First-principles data

* face-centered cubic Co, substitutional Sn, sublattice concentration 1/27: DFT-PBEsol electronic density of states near the Fermi level (within about 0.4 eV) 1.118 states/eV per atom, spin polarization around the Fermi energy -58.76 %, maximum local spin moment 1.622 μB
* HfTiC2 [C2/m]: DFT-PBE electronic density of states near the Fermi level (within about 0.4 eV) 0.158 states/eV per atom
* trigonal NbW$_{2}$MoSe$_{8}$ [P3m1, #156]: r2SCAN+D3(BJ) electronic density of states near the Fermi level (within about 0.4 eV) 0.204 states/eV per atom
* rock-salt TiN [Fm-3m], neutral H interstitial, 32-atom cell: DFT-r2SCAN electronic density of states near the Fermi level (within about 0.4 eV) 0.399 states/eV per atom
* WMo2 [P-3m1], Nb substituting for W, under +1.2% of biaxial strain in the (0001) plane ({111} on the underlying cubic axes), 25% Nb: DFT-PBEsol electronic density of states near the Fermi level (within about 0.4 eV) 0.563 states/eV per atom
* orthorhombic Ti$_{2}$WMoSi$_{4}$ [Pmm2, #25]: PW91 electronic density of states near the Fermi level (within about 0.4 eV) 0.462 states/eV per atom
* trigonal HfZrSe$_{2}$Te$_{2}$ [P3m1, #156], As-for-Se substitution (next to 3 Hf), sublattice concentration 1/8: DFT-r2SCAN electronic density of states near the Fermi level (within about 0.4 eV) 0.187 states/eV per atom
* tetragonal Ag$_{2}$LiZn [P4/mmm, #123]: DFT-PBEsol (remark: doubtful) electronic density of states near the Fermi level (within about 0.4 eV) 0.313 states/eV per atom, energy of mixing ΔE$_{mix}$ (reference states: AgZn and AgLi, both in space group Pm$\bar{3}$m) -43.47 meV per atom